Computed values

At the PBE level, Cs3CuF6 in C2/m shows a crystallographic density D_x of 4.44 g/cc, a decomposition energy (negative if stable) of -50 meV atom⁻¹ and a cohesive energy per atom of 3.54 eV per atom.